Computed values

1. Cr₂HfZr₃N₆ [P6̄2m]: DFT (PBE) (remark: doubtful: it includes the strain energy of another functional's geometry) excess enthalpy over a mechanical mixture of P6̄m2 ZrHfN₂ and P6̄m2 ZrCrN₂ 2.261 meV atom⁻¹